Calculated properties

[MS2] Hf₃Ge₂ (hafnium germanide) (space group P4/mbm): density of states within about 0.4 eV of the Fermi level = 0.630 states/eV per atom
[PBEsol] TaSi₃C₄ (space group P3m1), neutral Ta monovacancy, 32-atom host supercell (remark: doubtful): density of states within about 0.4 eV of the Fermi level = 0.168 states/eV per atom
[LDA] intermetallic Al₂Cu (space group P3̄m1), neutral C interstitial defect, 27-atom host supercell: density of states within about 0.4 eV of the Fermi level = 0.294 states/eV per atom
[PBEsol] MoSi2-type Cr₂Al, Si substituting for Al, site fraction 1/9: density of states within about 0.4 eV of the Fermi level = 0.796 states/eV per atom
[PBE] intermetallic TaNbRu₂ (space group P4/mmm), at a (001) biaxial strain of -0.8%: density of states within about 0.4 eV of the Fermi level = 0.838 states/eV per atom
[optB88-vdW] Ti2Al5 (space group R-3m), neutral Al vacancy (site 3 of 3), 28-atom cell: density of states within about 0.4 eV of the Fermi level = 0.682 states/eV per atom
[PBE] intermetallic FeCoPtNi (space group P4/mmm), neutral Pt antisite on the Fe site, 32-atom host supercell: density of states within about 0.4 eV of the Fermi level = 0.889 states/eV per atom, spin polarisation near the Fermi level = -43.26 %, net spin moment of the cell = 41.12 μB, largest spin moment on one atom = 2.957 μB
[PBE] Ir6Pt (space group R-3m): density of states within about 0.4 eV of the Fermi level = 1.088 states/eV per atom
[LAK] intermetallic TaWMo₂ (space group Fm3̄m), Fe substituting for Mo, site fraction 1/16: density of states within about 0.4 eV of the Fermi level = 0.445 states/eV per atom
[r2SCAN] PbSiGe₂ (space group I4̄2d): density of states within about 0.4 eV of the Fermi level = 0.051 states/eV per atom
[PBEsol] In₂GaTe₂Se (space group P3m1), Al substituting for Ga, site fraction 1/4: density of states within about 0.4 eV of the Fermi level = 0.395 states/eV per atom
[LDA] AuCuIn2 (space group P-3m1): density of states within about 0.4 eV of the Fermi level = 0.410 states/eV per atom